A surface Ru atom (bonded to 9 Ru, and to Cl of the adsorbate; 1.2 Å below the adsorbate-free surface's top heavy atom) beside intact adsorbed SiH2Cl2 on Ru(0001) with a quarter monolayer of atomic oxygen adsorbed at hcp hollows in a (2×2) arrangement (areal coverage of 0.99 per square nanometer) was studied in PBEsol ΔSCF on r²SCAN+rVV10 geometries (remark: its lab check passed, but had no case like this; at best metastable, as a reacted form is lower), where its Fermi-referenced Ru 3d5/2 XPS binding energy calibrated to a single measured peak equals 279.66 eV and its XPS chemical shift of Ru 3d5/2 from the substrate component equals -0.33 eV.